First-principles data

1. CH$_{3}$N* → CH$_{3}$* + N* on Ni(111): r2SCAN+rVV10//rev-vdW-DF2 (remark: the same calculation in rev-vdW-DF2 missed its lab check) activation barrier relative to the adsorbed reactant 1.70 eV
2. alpha-Al2O3 in R-3c, Mn on Al's site, in its lowest form at each charge: DD-r2SCAN (remark: not checked against measurements) relaxation volume (charge state -1, electron reservoir at the VBM) 8.2 Å^3, relaxation volume in charge state -1 with the Fermi level at the conduction band minimum 0.2 Å^3